formula & space group & system & theory & remark & result \\
\hline
VRuAs & F-43m & O on As's site & r²SCAN with HSE06 band edges & - & number of unpaired electrons (q = +1) 0.00; number of unpaired electrons (q = 0) 1; number of unpaired electrons (q = -1) 0.00 \\
SmCuSn & P6$_{3}$mc & (10-10) face, outermost layer a half-occupied layer of Sm, subsurface CuSn & r²SCAN & - & direction-averaged surface stress (tensile positive) 0.0 N/m \\
BaGe$_{2}$O$_{5}$ & Cmce & N$_\text{O}$, site 8f at 0 0.17 0.4 & r²SCAN with HSE06 band edges & - & 300 K emission peak width (FWHM) for capture of a CBM electron by the 0 charge state 0.61 eV \\
Sr$_{3}$InRhO$_{6}$ & R-3c & F$_\text{O}$ & HSE & further charges may be stable & (+1/0) defect level above the top of the valence band 2.20 eV; donor ionization energy (+1/0) 1.12 eV; acceptor ionization energy (0/-1) 2.95 eV; (0/-1) defect level below the bottom of the conduction band 0.36 eV \\